Relaxed structures from a DFT study of these cases:
- an O vacancy with added N near the interface of amorphous HfO2 on monolayer WS2
- an O vacancy near the interface of amorphous HfO2 on monolayer WS2

They can include metastable forms and reference structures, such as a clean host or a free molecule. Learned potentials proposed many of the starting structures, and made any amorphous part.

A periodic cell (H8Hf46NO95S32W16, charge -1), relaxed in r2SCAN+rVV10:
198
Lattice="12.6808 0 0 0 10.9819 0 0 0 19.6542" pbc="T T T"
S 7.7 1.421 1.512
S 10.91 1.423 1.535
S 9.317 4.143 1.521
S 12.501 4.146 1.537
S 6.114 4.159 1.537
S 1.399 6.902 1.529
S 7.705 6.902 1.504
S 10.906 6.887 1.488
S 2.982 9.674 1.543
S 6.122 9.669 1.548
S 9.314 9.673 1.508
S 12.508 9.665 1.495
S 1.397 1.423 1.551
S 4.532 1.428 1.558
S 2.963 4.156 1.58
S 4.53 6.924 1.565
W 10.916 8.729 3.038
W 2.96 0.51 3.133
W 6.13 0.511 3.105
W 9.297 0.51 3.069
W 12.491 0.493 3.093
W 1.384 3.237 3.141
W 4.551 3.248 3.134
W 7.718 3.25 3.079
W 10.902 3.251 3.1
W 2.968 5.994 3.124
W 6.135 5.997 3.095
W 9.304 5.992 3.056
W 12.487 5.989 3.082
W 1.391 8.736 3.081
W 4.554 8.748 3.118
W 7.718 8.735 3.067
S 10.87 1.402 4.644
S 9.303 4.175 4.643
S 7.735 6.915 4.635
S 10.88 6.908 4.607
S 9.326 9.628 4.583
S 12.483 9.627 4.621
S 1.366 1.404 4.701
S 4.551 1.417 4.7
S 7.723 1.425 4.652
S 2.973 4.167 4.71
S 6.156 4.174 4.664
S 12.469 4.18 4.673
S 1.376 6.914 4.666
S 4.565 6.912 4.679
S 2.958 9.645 4.678
S 6.157 9.654 4.67
H 9.002 10.063 6.712
H 11.175 7.462 7.063
H 8.967 3.393 7.185
N 2.61 2.24 7.266
O 12.002 2.529 7.26
O 11.818 10.616 7.258
H 6.242 5.402 7.442
O 12.077 7.516 7.401
O 9.081 10.764 7.368
O 6.708 6.255 7.532
Hf 10.672 1.168 7.559
O 1.478 4.801 7.622
O 3.595 6.501 7.656
O 5.345 3.84 7.793
O 4.296 9.745 7.8
O 8.884 2.781 7.936
O 1.884 9.759 7.926
Hf 3.514 4.525 8.211
Hf 3.087 0.569 8.28
O 5.191 1.052 8.26
Hf 0.986 2.837 8.287
O 10.967 4.944 8.363
Hf 12.658 9.294 8.412
O 7.543 8.918 8.5
Hf 0.053 5.815 8.597
Hf 3.234 8.154 8.594
Hf 6.586 2.556 8.665
Hf 5.948 10.156 8.846
O 1.26 7.511 9.072
O 7.485 0.633 9.283
O 0.969 1.089 9.263
Hf 7.167 6.969 9.266
O 9.094 6.419 9.447
O 10.671 8.822 9.446
Hf 9.063 10.023 9.432
O 10.435 0.695 9.462
O 7.446 4.415 9.582
Hf 9.575 4.381 9.647
O 5.267 8.028 9.561
O 2.942 3.155 9.675
O 0.568 4.262 9.935
O 3.675 5.502 10.154
O 3.127 0.202 10.322
O 0.412 9.702 10.372
O 5.931 2.517 10.53
O 12.157 6.543 10.49
O 11.095 3.17 10.603
O 3.031 8.282 10.745
O 5.749 10.538 10.781
O 8.408 8.516 10.884
O 8.529 2.635 11.018
Hf 10.187 7.341 10.966
O 6.46 6.2 11.124
Hf 1.151 0.543 11.163
Hf 0.858 7.94 11.189
Hf 10.286 1.546 11.337
Hf 4.567 6.933 11.279
O 8.854 10.903 11.347
Hf 7.072 1.033 11.43
O 10.226 5.321 11.407
Hf 2.912 4.011 11.463
Hf 6.813 4.138 11.572
Hf 12.177 4.66 11.646
Hf 3.986 10.169 11.839
O 1.476 5.44 12
O 1.741 2.302 12.122
O 12.018 0.75 12.223
O 11.612 8.264 12.164
O 4.865 4.217 12.318
O 5.18 8.578 12.493
O 2.028 10.236 12.49
Hf 8.239 9.28 12.786
O 9.26 7.378 13.023
O 1.508 7.88 13.05
O 4.501 0.599 13.061
O 6.841 2.408 13.054
O 8.167 4.664 13.056
O 3.738 6.511 13.147
O 7.095 10.849 13.193
O 9.782 1.688 13.322
O 12.274 3.581 13.403
O 9.928 9.823 13.56
O 2.754 4.02 13.715
O 12.173 6.157 13.693
Hf 1.765 6.068 14.011
Hf 11.041 7.934 14.088
Hf 11.16 0.355 14.158
Hf 1.302 2.59 14.156
O 6.005 5.944 14.225
Hf 8.513 3.005 14.302
Hf 4.996 7.732 14.333
Hf 5.865 0.882 14.45
Hf 8.035 6.275 14.414
O 7.162 8.306 14.412
Hf 1.59 9.453 14.39
Hf 4.616 4.462 14.455
O 12.234 9.582 14.588
O 1.703 0.539 14.69
O 3.537 9.088 14.86
O 4.769 2.5 15.15
Hf 11.545 4.773 15.195
O 9.974 6.159 15.167
O 12.424 1.75 15.376
O 0.922 4.563 15.356
O 1.344 7.535 15.399
O 10.163 3.26 15.489
O 7.796 4.519 15.537
O 3.424 5.836 15.494
O 7.499 1.78 15.556
O 5.689 10.303 15.693
O 10.162 0.532 15.839
O 9.895 8.705 15.909
O 2.249 2.592 16.136
O 11.967 6.546 16.442
O 5.228 7.796 16.374
O 7.832 6.924 16.5
O 5.271 4.497 16.627
Hf 7.061 8.886 16.596
Hf 1.266 0.718 16.738
O 1.631 9.67 16.67
Hf 3.883 9.506 16.863
Hf 11.201 2.085 17.063
Hf 4.218 2.462 17.116
Hf 10.149 7.105 17.134
O 11.807 4.083 17.189
O 8.054 10.516 17.197
O 3.33 0.53 17.321
Hf 1.21 3.982 17.318
Hf 7.18 5.064 17.349
Hf 0.811 7.73 17.265
O 12.052 0.121 17.44
Hf 10.238 10.176 17.384
Hf 7.725 1.55 17.522
Hf 3.79 5.99 17.463
O 3.054 7.912 17.828
O 5.783 1.574 17.948
O 1.613 5.924 17.872
O 0.532 2.211 18.04
O 11.586 8.463 17.959
O 3.234 3.999 18.076
O 9.723 1.273 18.222
O 7.811 3.433 18.168
O 5.638 9.413 18.167
O 9.149 5.656 18.26
O 8.938 8.498 18.289
O 5.656 6.102 18.538
H 5.839 10.272 18.566
H 9.523 4.862 18.659
H 5.815 6.925 19.016
H 8.814 8.314 19.225

A periodic cell (H8Hf46NO95S32W16, net moment 1 μB), relaxed in r2SCAN+rVV10:
198
Lattice="12.6808 0 0 0 10.9819 0 0 0 19.6542" pbc="T T T"
S 7.796 1.461 1.505
S 11.012 1.462 1.527
S 6.213 4.203 1.533
S 9.413 4.182 1.512
S 12.599 4.189 1.529
S 1.498 6.945 1.526
S 7.798 6.943 1.5
S 11.002 6.929 1.479
S 3.081 9.714 1.539
S 6.22 9.711 1.542
S 9.414 9.713 1.494
S 12.609 9.711 1.492
S 1.494 1.466 1.556
S 4.633 1.471 1.554
S 3.065 4.206 1.577
S 4.629 6.969 1.568
W 9.399 6.032 3.046
W 11.014 8.772 3.029
W 3.065 0.549 3.126
W 12.585 0.534 3.1
W 6.23 0.552 3.103
W 9.396 0.55 3.058
W 1.481 3.289 3.134
W 4.652 3.293 3.128
W 7.816 3.292 3.072
W 10.998 3.293 3.091
W 3.065 6.042 3.126
W 6.233 6.039 3.094
W 12.582 6.03 3.075
W 1.489 8.779 3.079
W 4.652 8.791 3.117
W 7.819 8.777 3.06
S 10.96 1.446 4.638
S 7.825 1.467 4.643
S 9.401 4.217 4.635
S 10.973 6.949 4.593
S 7.835 6.957 4.63
S 9.427 9.671 4.575
S 12.579 9.665 4.62
S 1.468 1.45 4.692
S 4.656 1.46 4.691
S 3.073 4.217 4.702
S 6.256 4.215 4.662
S 12.562 4.222 4.665
S 1.466 6.957 4.664
S 4.665 6.957 4.681
S 3.056 9.687 4.674
S 6.26 9.696 4.666
H 8.983 10.051 6.713
H 11.155 7.473 7.022
H 8.941 3.395 7.186
O 11.783 10.622 7.248
O 11.993 2.52 7.315
N 2.66 2.384 7.388
H 6.229 5.395 7.434
O 12.044 7.526 7.39
O 9.049 10.755 7.368
O 6.686 6.252 7.526
Hf 10.628 1.167 7.558
O 1.408 4.799 7.635
O 3.544 6.513 7.623
O 5.319 3.848 7.792
O 4.243 9.762 7.844
O 8.865 2.775 7.932
O 1.85 9.787 7.942
Hf 3.481 4.543 8.17
O 5.138 1.046 8.28
Hf 3.059 0.526 8.352
Hf 0.88 2.891 8.428
O 10.955 4.93 8.383
Hf 12.608 9.303 8.413
O 7.511 8.913 8.507
Hf 0.008 5.854 8.593
Hf 3.197 8.144 8.603
Hf 6.551 2.558 8.667
Hf 5.925 10.151 8.861
O 1.218 7.533 9.065
O 7.45 0.627 9.279
O 0.971 1.079 9.269
Hf 7.138 6.963 9.262
O 10.646 8.818 9.44
Hf 9.036 10.016 9.434
O 10.41 0.693 9.456
O 9.065 6.404 9.45
O 2.908 3.096 9.606
O 7.419 4.395 9.58
O 5.224 8.007 9.554
Hf 9.545 4.37 9.66
O 0.559 4.267 9.968
O 3.621 5.463 10.123
O 3.112 0.169 10.329
O 0.37 9.702 10.369
O 5.9 2.507 10.531
O 12.132 6.537 10.496
O 11.085 3.162 10.607
O 2.995 8.249 10.749
O 5.725 10.525 10.792
O 8.384 8.509 10.883
O 8.509 2.629 11.017
Hf 10.154 7.332 10.973
O 6.425 6.185 11.111
Hf 1.108 0.51 11.189
Hf 0.82 7.942 11.196
Hf 10.26 1.539 11.344
Hf 4.526 6.889 11.276
O 8.829 10.898 11.343
Hf 7.048 1.028 11.435
Hf 2.865 3.975 11.446
O 10.195 5.312 11.415
Hf 6.777 4.131 11.573
Hf 12.139 4.663 11.686
Hf 3.975 10.132 11.863
O 1.456 5.412 12.003
O 1.715 2.28 12.103
O 11.991 0.732 12.225
O 11.579 8.259 12.165
O 4.815 4.224 12.285
O 5.161 8.542 12.477
O 1.999 10.205 12.481
Hf 8.208 9.266 12.79
O 9.23 7.365 13.02
O 4.468 0.569 13.072
O 6.801 2.403 13.051
O 8.138 4.649 13.051
O 3.701 6.503 13.147
O 1.464 7.858 13.051
O 7.069 10.841 13.192
O 9.754 1.672 13.322
O 12.241 3.548 13.403
O 9.896 9.806 13.565
O 2.73 3.99 13.691
O 12.13 6.12 13.661
Hf 1.743 6.046 14.011
Hf 11.01 7.916 14.095
Hf 11.126 0.337 14.17
Hf 1.275 2.568 14.159
O 5.973 5.919 14.208
Hf 8.483 2.991 14.303
Hf 4.973 7.711 14.33
Hf 8.005 6.258 14.412
O 7.131 8.288 14.408
Hf 1.56 9.429 14.396
Hf 5.839 0.862 14.46
Hf 4.588 4.438 14.451
O 12.203 9.563 14.589
O 1.668 0.52 14.679
O 3.516 9.075 14.843
O 4.738 2.479 15.146
Hf 11.513 4.753 15.195
O 9.942 6.139 15.161
O 0.893 4.541 15.344
O 12.396 1.734 15.379
O 1.326 7.513 15.395
O 10.133 3.243 15.491
O 7.763 4.502 15.532
O 3.393 5.799 15.487
O 7.472 1.76 15.553
O 5.664 10.283 15.698
O 10.132 0.517 15.846
O 9.863 8.688 15.911
O 2.22 2.573 16.128
O 11.937 6.545 16.409
O 5.197 7.772 16.367
O 7.801 6.905 16.496
O 5.242 4.476 16.62
Hf 7.035 8.866 16.603
Hf 1.237 0.7 16.736
O 1.605 9.65 16.659
Hf 3.857 9.486 16.858
Hf 11.173 2.068 17.069
Hf 4.191 2.443 17.115
Hf 10.119 7.087 17.131
O 11.779 4.073 17.186
O 8.027 10.497 17.199
O 3.302 0.511 17.315
Hf 1.182 3.964 17.313
Hf 7.152 5.045 17.348
Hf 0.782 7.712 17.261
O 12.026 0.101 17.439
Hf 10.21 10.158 17.395
Hf 7.701 1.531 17.521
Hf 3.761 5.969 17.458
O 3.026 7.892 17.821
O 5.759 1.56 17.943
O 1.578 5.907 17.865
O 0.503 2.194 18.038
O 11.559 8.438 17.961
O 3.203 3.98 18.073
O 9.7 1.25 18.23
O 7.793 3.415 18.162
O 5.609 9.381 18.169
O 9.119 5.642 18.258
O 8.906 8.48 18.29
O 5.624 6.08 18.533
H 5.812 10.235 18.578
H 9.493 4.846 18.655
H 5.779 6.909 19.003
H 8.775 8.268 19.22

A periodic cell (H8Hf46NO95S32W16, charge +1), relaxed in r2SCAN+rVV10:
198
Lattice="12.6808 0 0 0 10.9819 0 0 0 19.6542" pbc="T T T"
S 7.986 1.461 1.586
S 11.234 1.451 1.63
S 0.13 4.185 1.637
S 6.397 4.208 1.626
S 9.616 4.18 1.579
S 7.985 6.949 1.576
S 11.212 6.937 1.56
S 1.704 6.951 1.641
S 0.142 9.73 1.622
S 6.401 9.717 1.631
S 9.619 9.707 1.568
S 4.818 1.478 1.676
S 3.263 4.21 1.702
S 4.819 6.978 1.678
S 3.271 9.726 1.67
S 1.697 1.473 1.755
W 9.593 0.548 3.131
W 8.016 3.297 3.146
W 9.594 6.035 3.111
W 8.017 8.781 3.139
W 11.214 8.775 3.122
W 6.43 0.558 3.2
W 4.856 3.301 3.245
W 11.191 3.293 3.176
W 0.095 6.03 3.171
W 3.266 6.047 3.247
W 6.433 6.045 3.188
W 1.686 8.78 3.205
W 4.848 8.796 3.229
W 0.097 0.532 3.265
W 3.284 0.549 3.287
W 1.687 3.316 3.285
S 8.034 1.479 4.718
S 11.126 1.458 4.728
S 9.594 4.227 4.707
S 11.152 6.944 4.664
S 8.043 6.961 4.709
S 9.623 9.673 4.655
S 4.886 1.472 4.814
S 0.047 4.231 4.769
S 3.289 4.231 4.837
S 6.478 4.222 4.754
S 1.651 6.952 4.777
S 4.877 6.961 4.787
S 0.087 9.647 4.752
S 3.257 9.673 4.804
S 6.47 9.699 4.759
S 1.725 1.491 4.906
N 1.89 1.603 6.461
H 8.869 10.047 6.716
H 11.055 7.405 7.092
H 8.853 3.419 7.155
O 11.663 10.65 7.233
O 11.753 2.623 7.337
H 6.212 5.439 7.404
O 11.962 7.504 7.408
O 8.919 10.754 7.368
Hf 10.488 1.179 7.545
O 1.42 4.773 7.538
O 6.618 6.317 7.529
O 3.46 6.638 7.613
O 5.261 3.934 7.727
O 4.149 9.861 7.826
O 8.758 2.824 7.92
O 1.747 9.809 7.927
Hf 2.965 0.635 8.226
O 5.059 1.133 8.163
Hf 0.801 2.885 8.215
Hf 3.485 4.711 8.161
O 10.922 5.001 8.407
Hf 12.51 9.316 8.356
O 7.404 8.95 8.515
Hf 6.476 2.623 8.636
Hf 0.003 5.848 8.576
Hf 3.091 8.268 8.589
O 2.864 2.784 8.735
Hf 5.851 10.245 8.796
O 1.14 7.55 9.046
O 7.354 0.692 9.248
O 0.862 1.141 9.188
Hf 7.05 7.012 9.274
O 10.308 0.69 9.443
O 8.973 6.408 9.447
O 10.556 8.806 9.42
Hf 8.957 10.011 9.427
O 5.11 8.02 9.536
O 7.331 4.423 9.571
Hf 9.47 4.388 9.63
O 0.575 4.163 9.872
O 3.578 5.265 10.128
O 2.994 0.161 10.223
O 0.256 9.736 10.309
O 5.79 2.541 10.497
O 12.116 6.493 10.491
O 11.013 3.16 10.557
O 2.886 8.243 10.714
O 5.618 10.563 10.725
O 8.307 8.498 10.87
O 8.424 2.652 10.991
Hf 10.085 7.317 10.957
Hf 1.003 0.522 11.093
O 6.305 6.196 11.102
Hf 4.419 6.92 11.241
Hf 0.718 7.989 11.167
Hf 10.168 1.552 11.318
O 8.729 10.908 11.316
Hf 6.95 1.047 11.401
O 10.148 5.301 11.39
Hf 2.816 3.944 11.593
Hf 6.701 4.143 11.565
Hf 12.093 4.614 11.616
Hf 3.874 10.172 11.798
O 1.712 2.273 12.036
O 1.415 5.343 11.988
O 11.505 8.263 12.129
O 11.922 0.767 12.185
O 4.76 4.183 12.342
O 5.037 8.554 12.419
O 1.891 10.213 12.409
Hf 8.138 9.275 12.77
O 4.383 0.596 13.014
O 6.737 2.399 13.022
O 8.06 4.663 13.033
O 9.167 7.366 13
O 1.399 7.848 13.005
O 3.631 6.489 13.117
O 6.959 10.829 13.14
O 9.673 1.676 13.294
O 12.197 3.538 13.348
O 9.827 9.814 13.535
O 12.076 6.125 13.647
O 2.67 3.978 13.687
Hf 1.659 6.055 14.004
Hf 11.05 0.346 14.14
Hf 10.94 7.917 14.079
Hf 1.201 2.545 14.152
O 5.9 5.936 14.21
Hf 8.408 2.999 14.287
Hf 4.904 7.731 14.293
Hf 1.488 9.433 14.349
Hf 5.757 0.865 14.425
Hf 7.937 6.269 14.402
O 7.05 8.293 14.371
Hf 4.541 4.454 14.493
O 12.137 9.573 14.54
O 1.606 0.519 14.642
O 3.438 9.08 14.806
O 4.668 2.474 15.143
O 9.874 6.144 15.143
Hf 11.443 4.756 15.172
O 0.82 4.528 15.316
O 12.328 1.736 15.35
O 1.245 7.523 15.36
O 7.394 1.755 15.519
O 10.066 3.244 15.456
O 7.685 4.511 15.517
O 3.299 5.791 15.48
O 5.583 10.286 15.663
O 10.065 0.523 15.819
O 9.827 8.685 15.884
O 2.144 2.569 16.098
O 5.11 7.78 16.334
O 11.871 6.535 16.395
O 7.734 6.924 16.485
O 5.172 4.488 16.607
Hf 6.94 8.874 16.594
O 1.536 9.65 16.621
Hf 1.166 0.695 16.714
Hf 3.773 9.481 16.832
Hf 11.103 2.065 17.051
Hf 4.119 2.425 17.112
Hf 10.06 7.093 17.122
O 11.709 4.068 17.16
Hf 0.714 7.712 17.241
O 7.96 10.49 17.156
O 3.227 0.509 17.298
Hf 1.109 3.96 17.296
Hf 7.093 5.053 17.345
O 11.961 0.098 17.404
Hf 10.147 10.158 17.374
Hf 7.635 1.526 17.491
Hf 3.681 5.964 17.456
O 1.505 5.903 17.848
O 2.946 7.89 17.799
O 5.697 1.556 17.928
O 11.51 8.438 17.941
O 0.436 2.187 18.015
O 7.738 3.411 18.125
O 3.127 3.969 18.058
O 9.635 1.237 18.207
O 5.523 9.394 18.151
O 9.05 5.651 18.251
O 8.875 8.503 18.294
O 5.544 6.059 18.528
H 5.717 10.247 18.569
H 9.428 4.865 18.665
H 5.689 6.826 19.097
H 8.779 8.297 19.231

A periodic cell (H8Hf46NO95S32W16, charge +3), relaxed in r2SCAN+rVV10:
198
Lattice="12.6808 0 0 0 10.9819 0 0 0 19.6542" pbc="T T T"
S 7.724 1.413 1.508
S 10.941 1.414 1.521
S 9.341 4.137 1.511
S 12.531 4.142 1.529
S 6.142 4.154 1.54
S 1.433 6.897 1.536
S 7.73 6.902 1.507
S 10.934 6.885 1.487
S 3.016 9.659 1.542
S 9.344 9.657 1.506
S 12.541 9.658 1.496
S 1.426 1.418 1.551
S 4.569 1.423 1.558
S 2.996 4.158 1.589
S 4.558 6.916 1.577
S 6.154 9.661 1.555
W 10.947 8.727 3.039
W 2.995 0.497 3.12
W 6.163 0.502 3.113
W 9.326 0.5 3.053
W 12.518 0.486 3.093
W 1.41 3.238 3.133
W 4.582 3.244 3.137
W 7.748 3.244 3.075
W 10.926 3.246 3.087
W 2.995 5.99 3.14
W 6.167 5.989 3.103
W 9.328 5.984 3.051
W 12.515 5.981 3.077
W 1.423 8.73 3.087
W 4.586 8.742 3.126
W 7.752 8.729 3.076
S 7.764 1.424 4.646
S 10.89 1.395 4.62
S 9.334 4.168 4.636
S 7.77 6.907 4.636
S 10.902 6.894 4.595
S 9.363 9.632 4.593
S 12.516 9.631 4.618
S 1.399 1.398 4.687
S 4.576 1.408 4.688
S 2.996 4.16 4.719
S 6.19 4.162 4.669
S 12.491 4.168 4.665
S 1.395 6.908 4.668
S 4.6 6.906 4.685
S 2.991 9.641 4.677
S 6.191 9.649 4.681
H 11.362 7.928 6.615
H 8.636 9.94 6.761
H 8.794 3.489 7.137
O 12.115 7.831 7.214
O 11.539 10.6 7.24
O 11.508 2.494 7.322
H 6.152 5.481 7.256
Hf 10.262 1.061 7.421
O 8.543 10.653 7.414
O 6.774 6.198 7.452
O 3.294 6.527 7.548
O 5.226 1.171 7.937
O 8.675 2.893 7.898
O 5.098 3.947 7.867
O 1.925 9.897 7.89
O 1.157 4.736 7.999
O 4.43 9.703 7.979
N 1.58 1.883 8.144
Hf 3.315 4.699 8.227
Hf 3.269 0.48 8.255
Hf 12.589 6.232 8.399
Hf 0.015 9.527 8.412
O 11.179 4.84 8.537
Hf 6.263 10.405 8.47
Hf 3.265 8.15 8.64
O 2.769 2.527 8.661
Hf 6.501 2.746 8.655
O 7.485 8.781 8.686
Hf 12.605 3.197 8.773
O 1.201 7.695 9.023
O 7.415 0.881 9.308
O 0.753 1.306 9.289
Hf 7.079 6.809 9.265
O 10.272 0.649 9.364
O 9.119 6.352 9.469
O 5.073 7.434 9.488
O 10.725 8.759 9.475
Hf 9.097 9.866 9.522
O 7.343 4.508 9.606
Hf 9.494 4.355 9.726
O 3.505 5.174 10.143
O 3.071 0.181 10.175
O 11.182 3.082 10.391
O 12.236 6.457 10.4
O 0.454 9.781 10.391
O 5.726 10.409 10.421
O 5.827 2.58 10.518
O 0.925 3.784 10.564
O 3.031 8.195 10.746
O 8.6 2.802 10.964
Hf 10.198 7.259 11.036
O 8.523 8.479 10.974
Hf 0.846 7.944 11.208
Hf 1.166 0.552 11.274
Hf 10.182 1.528 11.277
O 6.494 6.206 11.252
O 8.749 10.931 11.294
Hf 6.813 0.96 11.399
O 10.279 5.225 11.442
Hf 4.552 6.704 11.371
Hf 6.764 4.146 11.645
Hf 2.696 3.98 11.67
Hf 4.065 10.079 11.659
Hf 12.238 4.693 11.825
O 12.014 0.799 12.134
O 1.5 5.611 12.067
O 11.655 8.197 12.132
O 2.015 2.13 12.303
O 4.799 4.434 12.307
O 5.185 8.511 12.372
O 2.17 10.293 12.476
O 4.864 0.609 12.636
Hf 8.299 9.3 12.838
O 6.843 2.439 12.993
O 8.159 4.689 13.066
O 9.338 7.364 13.069
O 1.476 7.952 13.07
O 7.166 10.866 13.205
O 9.788 1.719 13.253
O 3.724 6.59 13.325
O 12.369 3.506 13.403
O 10.017 9.842 13.508
O 2.71 4.103 13.731
O 12.164 6.099 13.681
Hf 1.762 6.144 14.117
Hf 11.088 7.962 14.133
Hf 11.177 0.424 14.151
Hf 1.375 2.559 14.288
Hf 8.518 3.022 14.287
O 6.003 6.012 14.292
Hf 5.076 7.863 14.336
Hf 5.876 0.908 14.422
Hf 8.06 6.287 14.442
O 7.215 8.331 14.411
Hf 1.622 9.494 14.421
Hf 4.603 4.569 14.543
O 12.27 9.66 14.53
O 1.787 0.549 14.747
O 3.547 9.106 14.876
O 4.706 2.495 15.077
O 9.994 6.156 15.206
Hf 11.54 4.771 15.273
O 12.463 1.733 15.404
O 0.909 4.564 15.411
O 1.285 7.595 15.432
O 7.468 1.778 15.493
O 10.184 3.238 15.462
O 7.807 4.52 15.534
O 3.329 5.762 15.624
O 5.686 10.291 15.595
O 10.182 0.545 15.816
O 9.986 8.7 15.879
O 2.257 2.609 16.196
O 5.231 7.824 16.382
O 11.978 6.538 16.484
O 7.852 6.939 16.506
O 5.275 4.471 16.62
Hf 7.06 8.893 16.636
O 1.634 9.672 16.709
Hf 1.283 0.712 16.813
Hf 3.877 9.501 16.898
Hf 11.21 2.071 17.095
Hf 4.234 2.471 17.113
O 8.077 10.533 17.095
O 11.788 4.072 17.233
Hf 10.154 7.111 17.161
O 3.344 0.536 17.346
Hf 0.8 7.74 17.339
Hf 1.205 3.999 17.387
Hf 7.207 5.064 17.36
Hf 10.245 10.182 17.375
O 12.054 0.117 17.456
Hf 7.737 1.55 17.481
Hf 3.774 5.976 17.556
O 5.805 1.555 17.904
O 3.05 7.907 17.859
O 1.593 5.931 17.958
O 11.582 8.463 17.995
O 0.527 2.21 18.077
O 7.844 3.42 18.136
O 3.243 3.986 18.121
O 5.642 9.512 18.145
O 9.721 1.241 18.212
O 9.145 5.665 18.274
O 8.911 8.539 18.253
O 5.68 6.064 18.54
H 5.806 10.402 18.499
H 9.527 4.89 18.705
H 5.856 6.789 19.152
H 8.795 8.396 19.199

A periodic cell (H8Hf46NO95S32W16, charge +4, net moment 1 μB), relaxed in r2SCAN+rVV10:
198
Lattice="12.6808 0 0 0 10.9819 0 0 0 19.6542" pbc="T T T"
S 11.203 6.868 1.536
S 9.612 9.633 1.547
S 4.827 1.402 1.635
S 7.982 1.385 1.559
S 11.216 1.375 1.578
S 0.122 4.124 1.587
S 6.39 4.136 1.599
S 9.603 4.112 1.553
S 1.698 6.88 1.611
S 7.98 6.873 1.563
S 3.273 9.631 1.623
S 6.404 9.632 1.609
S 0.125 9.652 1.581
S 1.691 1.396 1.706
S 3.256 4.139 1.67
S 4.816 6.896 1.653
W 9.589 0.477 3.103
W 8.007 3.221 3.115
W 11.194 3.217 3.129
W 0.088 5.962 3.139
W 9.59 5.963 3.089
W 8.016 8.706 3.12
W 11.205 8.702 3.097
W 3.294 0.449 3.221
W 0.07 0.462 3.199
W 6.427 0.475 3.167
W 4.848 3.221 3.208
W 1.656 3.253 3.228
W 3.257 5.977 3.216
W 6.423 5.967 3.164
W 1.681 8.714 3.167
W 4.846 8.715 3.201
S 11.154 6.872 4.641
S 9.62 9.608 4.634
S 8.028 1.402 4.685
S 11.132 1.392 4.685
S 6.464 4.139 4.723
S 9.597 4.144 4.668
S 0.041 4.156 4.728
S 1.644 6.888 4.738
S 8.036 6.882 4.683
S 0.075 9.592 4.706
S 6.466 9.622 4.73
S 1.743 1.39 4.798
S 4.877 1.387 4.769
S 3.271 4.153 4.79
S 4.867 6.883 4.759
S 3.254 9.598 4.764
N 1.806 1.454 6.361
H 8.911 10.026 6.752
H 8.887 3.433 7.18
H 11.018 7.447 7.154
O 11.688 10.662 7.21
O 11.793 2.598 7.29
H 6.242 5.449 7.414
O 11.947 7.539 7.397
O 8.95 10.759 7.374
O 1.39 4.813 7.541
O 6.666 6.324 7.515
Hf 10.503 1.186 7.576
O 3.459 6.654 7.584
O 5.279 3.962 7.75
O 4.174 9.876 7.823
O 8.787 2.818 7.927
O 1.765 9.851 7.931
O 5.082 1.146 8.187
Hf 3.494 4.741 8.15
Hf 2.987 0.635 8.272
Hf 0.748 2.961 8.31
O 2.831 2.764 8.435
O 10.98 4.975 8.43
Hf 12.515 9.348 8.376
O 7.44 8.96 8.534
Hf 6.499 2.636 8.649
Hf 0.012 5.916 8.574
Hf 3.11 8.289 8.578
Hf 5.88 10.249 8.807
O 1.145 7.609 9.039
O 0.909 1.18 9.2
O 7.388 0.7 9.27
Hf 7.087 7.013 9.27
O 10.59 8.829 9.437
O 10.355 0.704 9.472
O 9.018 6.423 9.453
O 5.134 8.028 9.518
Hf 8.981 10.028 9.457
O 7.371 4.43 9.583
Hf 9.501 4.402 9.658
O 0.639 4.202 9.924
O 3.593 5.242 10.127
O 3.036 0.21 10.248
O 0.281 9.782 10.327
O 5.826 2.554 10.514
O 12.146 6.527 10.506
O 11.067 3.172 10.576
O 2.907 8.267 10.7
O 5.644 10.57 10.738
O 8.346 8.521 10.898
O 8.467 2.673 11.029
Hf 10.114 7.34 10.978
Hf 1.05 0.552 11.111
O 6.322 6.201 11.096
Hf 4.446 6.95 11.226
Hf 0.743 8.031 11.183
Hf 10.189 1.58 11.349
O 8.767 10.931 11.348
Hf 6.975 1.053 11.418
O 10.176 5.321 11.408
Hf 6.727 4.158 11.58
Hf 12.117 4.654 11.642
Hf 2.84 4.008 11.664
Hf 3.917 10.192 11.826
O 1.422 5.385 12.031
O 1.738 2.326 12.054
O 11.971 0.785 12.217
O 11.531 8.288 12.162
O 4.795 4.17 12.382
O 5.044 8.555 12.433
O 1.924 10.236 12.419
Hf 8.181 9.297 12.8
O 4.41 0.61 13.046
O 8.091 4.675 13.045
O 9.2 7.39 13.031
O 1.432 7.879 13.023
O 6.779 2.401 13.051
O 3.645 6.482 13.088
O 6.977 10.832 13.155
O 9.737 1.674 13.353
O 12.205 3.58 13.383
O 9.864 9.851 13.593
O 2.689 4.019 13.741
O 12.092 6.153 13.667
Hf 1.692 6.094 14.029
Hf 11.163 0.341 14.108
Hf 10.966 7.924 14.111
Hf 1.206 2.6 14.161
O 5.921 5.944 14.215
Hf 8.431 3.009 14.299
Hf 4.903 7.718 14.304
Hf 5.793 0.881 14.448
Hf 7.949 6.276 14.403
O 7.06 8.304 14.381
Hf 1.529 9.452 14.359
Hf 4.577 4.46 14.51
O 1.59 0.56 14.63
O 12.174 9.564 14.578
O 3.474 9.12 14.829
O 4.707 2.49 15.172
Hf 11.464 4.792 15.182
O 9.877 6.145 15.169
O 12.338 1.797 15.37
O 0.84 4.579 15.356
O 1.297 7.562 15.387
O 10.082 3.263 15.509
O 7.681 4.504 15.526
O 3.365 5.868 15.473
O 7.458 1.746 15.557
O 5.627 10.324 15.712
O 10.21 0.474 15.898
O 9.733 8.716 15.946
O 2.159 2.608 16.119
O 5.144 7.81 16.343
O 11.863 6.647 16.355
O 7.739 6.91 16.485
O 5.171 4.496 16.644
Hf 6.977 8.876 16.581
O 1.541 9.703 16.648
Hf 1.232 0.749 16.681
Hf 3.82 9.514 16.851
Hf 11.091 2.153 17.066
Hf 4.146 2.478 17.135
Hf 10.031 7.092 17.132
O 11.721 4.143 17.201
Hf 0.714 7.766 17.244
O 7.974 10.521 17.22
O 11.889 0.121 17.278
O 3.255 0.549 17.286
Hf 1.116 3.995 17.325
Hf 7.092 5.07 17.35
Hf 7.626 1.565 17.541
Hf 3.69 6.011 17.461
Hf 10.046 10.119 17.471
O 1.493 5.951 17.835
O 2.962 7.93 17.812
O 5.696 1.605 17.988
O 0.407 2.167 18.006
O 11.449 8.488 17.986
O 3.119 4.017 18.08
O 9.649 1.269 18.226
O 7.759 3.442 18.162
O 5.562 9.377 18.176
O 9.044 5.673 18.292
O 8.781 8.465 18.318
O 5.558 6.129 18.529
H 5.777 10.217 18.606
H 9.412 4.864 18.668
H 5.719 6.994 18.93
H 8.63 8.181 19.226
